Cd3(PO4)2 (P21/c): calculated and measured properties

Density: calculated: r2SCAN 5.05 g/cm³ | lab: 5.17 g/cm³